At the DFT-r2SCAN level, K₂SeBr₆ (#225) (+2% uniaxial strain along [111]) shows a lattice constant a of 10.53 angstrom, a mass density of 3.621 g/cm^3, an avg. NN distance rNN of 2.828 angstrom, a d_min(Br–first shell) of 2.580 angstrom, a distance from Br to its farthest first-shell neighbor of 2.580 angstrom and a mean lateral strain ε_lat of -0.447 %. In the lab, unstrained K2SeBr6 (K2PtCl6 type (J1_1), Fm-3m) shows a = 10.38 Å.
According to DFT-PBEsol, wurtzite SiGe (+3% biaxial strain in the (0001) plane) has a lattice constant a of 4.016 angstrom, a cell parameter along the c axis of 6.382 angstrom, a mass density of 3.752 g/cm^3, an avg. NN distance rNN of 2.419 angstrom, a d_min(Ge–first shell) of 2.419 angstrom and a distance from Ge to its farthest first-shell neighbor of 2.444 angstrom.